CuInNSc2 [P4/mmm, No. 123] was studied in r2SCAN, where its formation energy from the elements equals -0.82 eV/atom. IrMnV [P63/mmc, No. 194] was studied in mBEEF, where its formation energy from the elements equals -0.17 eV/atom.